Mg2 O7 Sr1 Ti2 [Imm2], at 12 GPa / PBEsol / lowest optical phonon at the zone centre (negative if imaginary) -90.48 cm⁻¹ / mean electronic relative permittivity 5.309 / long-wavelength refractive index (mean over directions) 2.304
BaZnGa [P-6m2] / PBEsol / lowest optical phonon at the zone centre (negative if imaginary) 77.03 cm⁻¹ / electrons' mean free path at 300 K 2.958 nm
Cu3 In1 Mg3 [R-3m] / PET-OMat-S (machine-learned potential) / lowest optical phonon at the zone centre (negative if imaginary) 35.01 cm⁻¹
Rh5InAl4 [P4/mmm] / PBEsol / lowest optical phonon at the zone centre (negative if imaginary) 67.83 cm⁻¹ / resistivity from phonons at 300 K (in the basal plane) 6.136 μΩ cm / resistivity from phonons at 300 K (along c) 6.895 μΩ cm / electron-phonon coupling constant λ 0.149 / electrons' mean free path at 300 K 37.42 nm
Ta2SiC [P63/mmc] / SevenNet-0 (machine-learned potential) / lowest optical phonon at the zone centre (negative if imaginary) 60.37 cm⁻¹
I2 O1 Sr2 [Ibam], biaxial ε∥ = +2%, (100) plane / r2SCAN / lowest optical phonon at the zone centre (negative if imaginary) 44.93 cm⁻¹ / mean electronic relative permittivity 3.647 / long-wavelength refractive index (mean over directions) 1.910
La3 Sb4 Sc4 Y1 [I4mm] / PBEsol / lowest optical phonon at the zone centre (negative if imaginary) 72.43 cm⁻¹
Al4 Nb1 Zr1 [F-43m] / HSE06 / lowest optical phonon at the zone centre (negative if imaginary) 148.4 cm⁻¹
IrGaO4 [I41md] / PBEsol / lowest optical phonon at the zone centre (negative if imaginary) 143.1 cm⁻¹
In3 Sr1 [R-3m] / vdW-DF-cx (remark: doubtful: it relaxed to a cell whose proportions differ from the given one's by over 8%) / lowest optical phonon at the zone centre (negative if imaginary) 57.89 cm⁻¹
TiNbGaAl [Pmmm], +1% biaxial strain in the (100) plane / PBEsol / lowest optical phonon at the zone centre (negative if imaginary) 168.8 cm⁻¹
Ag1 Cl6 Ir1 K2 [P-3m1], +1% [1-100] uniaxial strain / PBEsol / lowest optical phonon at the zone centre (negative if imaginary) -30.43 cm⁻¹
ordered AlAs₀.₈Sb₀.₂ [R3m] / SevenNet-0 (machine-learned potential) / lowest optical phonon at the zone centre (negative if imaginary) 41.04 cm⁻¹
Cu2 Ni1 [I4/mmm], lattice parameters set to NiAu₂ values / r2SCAN (remark: doubtful) / lowest optical phonon at the zone centre (negative if imaginary) 60.09 cm⁻¹
Al1 As6 In5 [P3m1], -2.25% [1-100] uniaxial strain / PET-MAD-S 1.6+D3(BJ) (machine-learned potential) / lowest optical phonon at the zone centre (negative if imaginary) 28.42 cm⁻¹
Mn1 Ni4 [Immm] / MACE-MPA-0 (machine-learned potential) / lowest optical phonon at the zone centre (negative if imaginary) 110.5 cm⁻¹